| compound | space group | case | functional | remark | result |
|---|---|---|---|---|---|
| ordered Sr0.75Ba0.25S | #65 | - | sX-LDA | - | calculated E_g^dir 2.816 eV |
| MoIr4Al3 | P4/mmm | - | PBEsol+DMFT | - | largest long-lived d-shell local moment in the paramagnetic state 0.472 μB; maximum instantaneous local moment of a d shell 1.825 μB; mass enhancement m*/m 1.202 |
| ordered Cd0.8Hg0.2S0.6Te0.4 | #160 | - | HISS | - | calculated electronic band gap 0.65 eV |
| SnIr3Ti3Li3Si2 | #44 | - | HSE06 | doubtful: it includes the strain energy of another functional's geometry | excess enthalpy over a mechanical mixture of F-43m LiTiIrSn and F-43m LiTiIrSi 13.96 meV/atom |
| KNa2As | Fm-3m | - | PBEsol | - | mean atomic volume 24.6 A^3/atom |
| YSc3O6 | #156 | - | TASK | - | calculated E_g^dir 5.055 eV |
| Mg4PdAg2 | R-3m | - | SevenNet-0 (machine-learned potential) | - | incompressibility 53 GPa |
| ordered BaAl1.5In0.5Se2Te2 | #6 | - | PBEsol | - | orientationally averaged electronic relative permittivity ε_r,∞ 6.732; orientationally averaged refractive index in the long-wavelength limit 2.595 |
| AuPd2Sc | #123 | - | MS2 | - | density of electronic states g(E) within roughly 0.2 eV on either side of the Fermi level 0.177 states/eV per atom; Fermi velocity averaged over the Fermi surface 4.261 10⁵ m/s |
| GeSc2Te4 | #160 | - | r²SCAN+rVV10 | without LO-TO splitting | highest Γ-point phonon frequency 251 cm^-1 |
| AlSc3N | #65 | - | MACE-MPA-0 (machine-learned potential) | - | min. optical phonon freq. at Γ (imag. as negative) 116.1 cm^-1 |
| ordered Ba0.5Ca0.5As | #187 | uniaxial strain ε = -2% along [1-100] | SG4 | - | min. optical phonon freq. at Γ (imag. as negative) 95.12 cm^-1 |
| ordered Al2Se1.5S1.5 | #8 | uniaxial strain ε = +1% along [001] | HSE06+D3(BJ) | - | calculated E_g^dir 2.378 eV; energy relative to the unstrained structure 0.711 meV/atom; uniaxial stress (tension positive) 1.129 GPa |
| C15 V2Ta | - | - | LDA | - | ΔH_f -0.10 eV atom⁻¹ |
| Mo4W3Ta2 | #164 | - | r2SCAN | - | mean atomic volume 16.2 A^3/atom |
| Ba2Ag | I4/mcm | - | vdW-DF3-opt1 | - | ΔH_f -0.17 eV atom⁻¹ |
| Hf4N | #65 | - | r2SCAN | - | ρ 13.04 g cm⁻³; mean nearest-neighbour (NN) spacing 2.229 Å; length of lattice vector a 7.478 Å; b 7.603 Å; lattice parameter c 3.261 Å; average distance from the Hf site to the atoms in its nearest-neighbour shell 2.233 Å |
| Hf2Ge | I4/mcm | -2% biaxial strain in the (001) plane | r2SCAN | without LO-TO splitting | highest Γ-point phonon frequency 255 cm^-1 |
| SnAgCa2 | #225 | - | PET-OMAD-S (machine-learned potential) | - | min. optical phonon freq. at Γ (imag. as negative) 52.10 cm^-1 |
| Pb3MgS2Se2 | R3m | - | r2SCAN | - | conduction-band effective mass 0.27 mₑ |
| TiHfCSb | #186 | - | HISS+SOC | - | mean atomic volume 15.8 A^3/atom |
| Sr2SbBr | P4/mmm | - | r2SCAN | without LO-TO splitting | highest Γ-point phonon frequency 146 cm^-1 |
| TiSe2I2 | #12 | - | PET-OMat-S+D3(BJ) (machine-learned potential) | - | ΔH_f -0.85 eV atom⁻¹ |
| CuNi2Pt3 | #123 | - | LDA | doubtful | ΔH_f -0.09 eV atom⁻¹ |
| Ga4SrO7 | #15 | uniaxial strain ε = -0.75% along [010] | MGGAC | - | calculated E_g^dir 3.553 eV |
| bismuth tellurium chloride | #186 | - | LDA | - | mean atomic volume 30.6 A^3/atom |
| HfCdF6 | #225 | - | r2SCAN | - | mean atomic volume 18.7 A^3/atom |
| SnAg2TeO6 | #146 | - | PBEsol | doubtful: the cell is unstable against strain in DFT | elastic stiffness constant C11 189.4 GPa; elastic stiffness constant C12 110.8 GPa; elastic stiffness constant C13 69.58 GPa; elastic stiffness constant C33 98.21 GPa; elastic stiffness constant C44 -9.09 GPa |
| RhPtB2 | #22 | - | PET-OMat-S (machine-learned potential) | - | max. Γ phonon freq. (computed cell) 802.5 cm^-1 |
| FeCu2Ga4 | I4/mmm | - | r²SCAN+rVV10 | - | calculated electronic band gap 0.00 eV |
| B5AlP4As2 | #156 | - | TASK | doubtful: the gap is so narrow that the bands may be crossed or inverted | calculated E_g^dir 1.749 eV |
| ordered Ba0.5Sr0.5 | #221 | - | r2SCAN | - | ρ 3.083 g cm⁻³; mean nearest-neighbour (NN) spacing 4.285 Å; length of lattice vector a 4.948 Å; ⟨d_NN⟩ (Sr site, 8-fold coordination) 4.285 Å |